Computed values

## CrN2Ta2W (space group P4mm, no. 99)
MACE-MPA-0 (machine-learned potential) results
G_VRH: 111.9 GPa
VRH Young's modulus: 297.9 GPa
formation energy referenced to the P4/nmm phases of TaCrN and TaWN: -13.65 meV atom⁻¹
Voigt-Reuss-Hill Poisson ratio ν_VRH: 0.331
longitudinal sound velocity vl (polycrystalline): 5.481 km s⁻¹
transverse wave speed cT in a polycrystalline solid: 2.753 km s⁻¹